Computed values

At the LDA level, CaRb2BrClI2 (Immm, orthorhombic) shows a volume per atom of 36 Å^3/atom. According to HSE06, BaLaZn2Ge2 (P-3m1) has a volume per atom of 26 Å^3/atom. At the SCAN level, the Hf-Ru-Rh-Ga compound HfRuRhGa (F-43m, cubic) (+4.5% (001) biaxial strain) shows a volume per atom of 16 Å^3/atom. According to GFN1-xTB (tight binding), ordered In0.25Ga0.75As (Pmm2, orthorhombic) (-0.5% (010) biaxial strain) has a volume per atom of 24 Å^3/atom. According to PBEsol, the Ti-Ir-In compound TiIr2In (P4/mmm, tetragonal) has a volume per atom of 16 Å^3/atom. According to PBEsol, GaB2P3 (Imm2, orthorhombic) has a volume per atom of 14 Å^3/atom. At the r2SCAN level, Ti2InC (P63/mmc) (+1.2% biaxial strain in the (10-10) plane) shows a volume per atom of 15 Å^3/atom. According to PBEsol, hafnium ruthenium nitride (HfRuN2) (Pmma, orthorhombic) has a volume per atom of 11 Å^3/atom. At the r2SCAN level, AlNbO4 (I-4m2) (+1% biaxial strain in the (001) plane) shows a volume per atom of 12 Å^3/atom. At the PBEsol level, ordered Cd0.5Zn0.5S0.75Te0.25 (R3m, rhombohedral) shows a volume per atom of 24 Å^3/atom. At the r2SCAN level, the Nb-Mo compound NbMo2 (P4/mmm, tetragonal) shows a volume per atom of 16 Å^3/atom. According to r2SCAN, PbSn5SiO8 (Imm2, orthorhombic) has a volume per atom of 19 Å^3/atom. At the HSE06 level, Ta10VCr (C2/m) shows a volume per atom of 17 Å^3/atom. At the PBEsol level, titanium vanadium molybdenum carbide (Ti4VMo3C4) (R3m, rhombohedral) shows a volume per atom of 12 Å^3/atom. According to PBEsol, the V-Ru compound VRu3 (P63/mmc, hexagonal) has a volume per atom of 13 Å^3/atom. At the PET-OMAD-S (machine-learned potential) level, Zr4Hf2B3C (C2, monoclinic) shows a volume per atom of 16 Å^3/atom.